Computed values

Crystal	Functional	Remark	Result
Cr(110) bonded to KBr(110)	r2SCAN+rVV10	this method failed a lab check: a work of adhesion's change between two substrates	work of interfacial separation per unit area 0.64 J/m2; work of adhesion Wad (at most 2γ_metal) 0.64 J/m2; wetting angle θ 143 degrees
Lu2O3(110) [Ia-3] on ZnSe(110) [F-43m]	r2SCAN+rVV10	-	interface separation energy 0.70 J/m2; shortest distance across the interface 1.93 angstrom; interface dipole potential -1.60 eV
TiO2(112) [I41/amd] on HfO2(100) [P42/nmc]	r2SCAN+rVV10	-	interface separation energy 1.29 J/m2; shortest distance across the interface 1.73 angstrom; interface dipole potential 0.94 eV
TaB2(0001) [P6/mmm] on BaSiN2(010) [Cmce]	r2SCAN+rVV10	this method failed a lab check: work of separation	interface separation energy 1.15 J/m2